hydroxylated alpha-phase Al₂O₃ (0001) with 15.3 × 10¹⁴ bridging OH groups per cm², surface O atom (bonded to H and 2 Al, and to Al of the adsorbate; donating 2 H bonds to O; 0.1 Å above the adsorbate-free surface's top heavy atom) beside intact adsorbed AlH3(NEtMe2), adsorbate coverage of 0.73 per nm² by r²SCAN+rVV10 => d_O-H 0.98 angstrom, distance from O to its nearest bonded Al neighbour 1.89 angstrom, largest bond length d(O–Al) 2.09 angstrom, O(surface)-Al(adsorbate) bond distance 1.99 angstrom, H-to-acceptor separation in the shortest hydrogen bond donated to oxygen 2.02 angstrom